crystal, case, theory, remark, result
amorphous indium-zinc oxide (1:2 In:Zn), "O atom (neighbours Zn at 1.86 Å (which has 4 O), Zn at 1.98 Å (3 O), In at 2.07 Å (5 O); 2.67 Å from the defect) at interstitial H (charge -1; as H on metal; nearest metals Zn at 1.6 Å, In at 2.2 Å, Zn at 2.4 Å, Zn at 3.1 Å and In at 3.3 Å)", HSE06 on r2SCAN geometries, such values missed their lab check; a learned potential made the glass; usually not the lowest form at this charge, ¹⁷O quadrupolar coupling constant C_Q 3.92 MHz; quadrupole asymmetry parameter η 0.38
the gas-phase abstraction Ru(cod)(CO)3 + O → Ru(cyclo[CH2CH2CHCHCH2CHCHCH])(CO)3 + OH, "cod: 1,5-cyclooctadiene", PW6B95-D3(BJ)//ωB97X-D3(BJ), the same calculation in ωB97M-V missed its lab check on activation energies; the saddle lies below the separated products, activation enthalpy ΔH‡ at 298 K for the triplet pathway from isolated reactants -106.0 kJ mol⁻¹
bare a-Al2O3, "C atom (bonded to 2 H, C and S) of intact adsorbed EtSH, surface coverage 0.90 nm⁻²", r2SCAN ΔSCF on r2SCAN+rVV10 geometries, "not checked against measurements; one small patch, and a learned potential made the glass; at best metastable, as a reacted form is lower", "core-level C 1s binding-energy shift relative to C bonded to 2 H, C and S in gaseous EtSH 0.31 eV; initial-state part of the C 1s shift (relative to C bonded to 2 H, C and S in gaseous EtSH) 1.26 eV; final-state (screening) part of the C 1s shift (relative to C bonded to 2 H, C and S in gaseous EtSH) -0.95 eV"
A-type lanthanum(III) oxide, "germanium substitutional on lanthanum, total magnetic moment 0 μB for q = -1 and 1 μB for q = -2", r2SCAN + one-dimensional multiphonon theory with HSE06 coupling, "one charge is never the lowest (negative U); one vibration describes it poorly; from an extrapolated curve; such values missed their lab check badly, and real capture can be far faster", "direct nonradiative multiphonon electron capture cross section at room temperature, initial charge state -1 2e-24 cm²"